- HCOOH adsorbed on Rh(111) precovered with 4.0 CH3C per nm², 1.01 nm² cell: r²SCAN+rVV10//rev-vdW-DF2 (remark: the same calculation in rev-vdW-DF2 missed its lab check on clean surfaces; an adsorbed state may be short-lived; the slab's lower magnetic state isn't used) ΔΔE_ads vs. clean surface (positive = weaker binding) 0.02 eV
- PF3 on Ru(0001) with 2.5 preadsorbed I atoms per nm², A = 1.59 nm²: optB88-vdW//rev-vdW-DF2 (remark: the same calculation in rev-vdW-DF2 missed its lab check on clean surfaces; the layer rearranges into a lower form than its reference; the search may have missed a lower arrangement of the layer; the clean surface's cell may differ in width) ΔΔE_ads vs. clean surface (positive = weaker binding) -0.08 eV